{"compound": "In2GaAlO6", "space_group": "Cm", "method": "HSE06@PBE", "calculated band gap [eV]": 3.81}
{"compound": "AsLu2S8V", "space_group": "I-4m2", "method": "HSEsol", "calculated band gap [eV]": 1.70}
{"compound": "α-cristobalite GeO2", "space_group": "P41212", "system": "(001) slab, film thickness 5.5 Å", "method": "DFT-PBEsol", "calculated band gap [eV]": 2.13, "lab value": "bulk GeO2 (amorphous): optical gap 5.63 eV"}
{"compound": "HfGeO4", "space_group": "I41/a", "system": "(001) surface, 10.6 Å film", "method": "HSE06@PBE", "calculated band gap [eV]": 5.27}
{"compound": "WMo", "space_group": "Cmme", "system": "(010) surface, 8.9 Å film", "method": "DFT-r2SCAN", "calculated band gap [eV]": 0.00}
{"compound": "ordered AlSe0.5S0.5", "space_group": "P63mc", "system": "two-dimensional crystal, 3-layer-thick film", "method": "DFT-HSE06", "calculated band gap [eV]": 2.25}
{"compound": "ordered ZnS0.5Se0.5", "space_group": "P63mc", "system": "(10-10) slab, film thickness 16.8 Å", "method": "PBE0@PBE", "calculated band gap [eV]": 3.38}
{"compound": "In4Ga2As5P", "space_group": "Cm", "method": "DFT-HSE06", "calculated band gap [eV]": 0.70}